{"compound": "hydrogen-occupied oxygen vacancy (one H) in amorphous InGaZnO4", "system": "avg. of 5 sites, NN = 3 In + 1 Zn, εF at CBM, vs. 1/2 O2 and 1/2 H2", "method": "hybrid DFT (HSE06)", "remark": "a learned potential made the glass; not checked against measurements; some of its traps are shallow in r2SCAN, and may ionise in a larger cell", "formation energy at charge -1 [eV]": 4.72}
{"compound": "cyclic CH(O)CH2CH2CHCHCH2CH2CH adsorbed on the Ru(0001) surface", "method": "optB88-vdW//rev-vdW-DF2", "remark": "the same calculation in rev-vdW-DF2 missed its lab check", "formation energy (gas-phase references: H2O, CH4, H2) [eV]": 6.34}
{"compound": "Mo adatom on the bcc Mo(111) surface", "system": "larger periodic cell containing 135 sites, ideal bulk-truncated surface", "method": "RPBE", "remark": "not checked against measurements; this ideal face wouldn't be stable in equilibrium", "formation energy with respect to the bulk [eV]": 0.18}
{"compound": "ring-C6 adsorbed on Al-terminated Al3Ti(110)", "system": "ring-C6: a ring of bare carbon atoms", "method": "r²SCAN+rVV10//rev-vdW-DF2", "remark": "the same calculation in rev-vdW-DF2 missed its lab check; the surface itself rearranges", "formation energy w.r.t. CH4(g) + H2(g) [eV]": 12.10}
{"compound": "CHCHCHC on a C54 TiSi2(131) surface terminated by both Si and Ti atoms (indexed with a < b < c)", "method": "r²SCAN+rVV10//rev-vdW-DF2", "remark": "the same calculation in rev-vdW-DF2 missed its lab check", "formation energy w.r.t. CH4(g) + H2(g) [eV]": 4.02}
{"compound": "SiHCl on the Ni/Si-terminated (111) surface of NiSi", "method": "rev-vdW-DF2", "remark": "this method missed its lab check", "formation energy (gas-phase references: SiH4, HCl, H2) [eV]": -1.65}
{"compound": "N on O's site in amorphous In2O3", "system": "at an O site originally bonded to In at 2.09 Å, In at 2.14 Å, In at 2.21 Å, In at 2.27 Å, Fermi level at the conduction band minimum, against ½N2 and ½O2", "method": "HISS", "remark": "a learned potential made the glass; not checked against measurements, and a related check on crystals missed; a single hole may be bound too weakly; one site in one model", "formation energy at charge 0 [eV]": 5.34}
{"compound": "nitrogen incorporated in place of oxygen in an amorphous oxide of In, Ga and Zn in the atomic ratio 2:1:3", "system": "at an O site originally bonded to Ga at 1.86 Å, Zn at 1.95 Å, Ga at 1.95 Å, Fermi level at the conduction band minimum, against ½N2 and ½O2", "method": "hybrid DFT (HSE06)", "remark": "a learned potential made the glass; not checked against measurements, and a related check on crystals missed; one site in one model", "formation energy at charge +1 [eV]": 5.01, "formation energy at charge -1 [eV]": 3.59}